DFT results

DFT (r2SCAN) predicts that ZrRh4Zn2Si (#123) has a first-neighbor distance r(Rh–Si) of 2.55 angstrom, a first-neighbor distance r(Rh–Zn) of 2.55 angstrom and a first-neighbor distance r(Zr–Rh) of 2.73 angstrom.
DFT (r2SCAN) gives BaSr2Re2O9 (#166) a first-neighbor distance r(Re–O) of 1.83 angstrom, a first-neighbor distance r(Sr–O) of 2.62 angstrom and a first-neighbor distance r(Ba–O) of 2.74 angstrom.